- ordered Ta0.8125Nb0.1875 (Amm2, No. 38), neutral Ta vacancy defect (site 5 of 7), Nb-rich limit, 32-atom supercell: r2SCAN+SOC (remark: doubtful: it includes the strain energy of another functional's geometry) formation energy 2.94 eV
- nickel nitride (P6322, No. 182), neutral N vacancy defect, cell size N_atoms = 24: HSE06 hybrid DFT density of states within about 0.4 eV of the Fermi level 0.435 states/eV per atom
- calcium lead telluride (Ca4PbTe5) (I4/mmm, No. 139), (100) slab, thickness t = 9.0 Å: r2SCAN+rVV10 calculated band gap 1.55 eV
- sodium silver iodide (Na4AgI5) (R-3m, No. 166): r2SCAN meta-GGA calculated band gap 3.27 eV
- AgCu4Al2 intermetallic, (100) thin film, slab thickness of about 8 Å, indexed in the ordered cell, Ag atoms nearest the surface replaced with Ni: HISS density of states within about 0.2 eV of the Fermi level 0.280 states/eV per atom
- Cd2K2SSeTe (Cm, No. 8): r2SCAN meta-GGA formation energy -1.01 eV per atom
- CoAl12 intermetallic (Im-3, No. 204), (001) slab, thickness t = 7.4 Å: r2SCAN meta-GGA surface energy 1.07 J/m²
- potassium sodium platinum telluride (KNaPtTe2) (Cmc21, No. 36), substitutional Br impurity at the Te site (7-fold site), 1/12 substitution: r2SCAN+D3(BJ)-ATM net spin moment of the cell 1 μB, largest spin moment on one atom 0.215 μB